formula & symmetry & method & formation energy per atom [eV atom⁻¹] \\
\hline
Al2 Ga1 Li3 O6 & C2/m & GGA-PBEsol & -2.6 \\
Ga2 P1 Sb1 & R3m & PET-OMAD-S (machine-learned potential) & -0.2 \\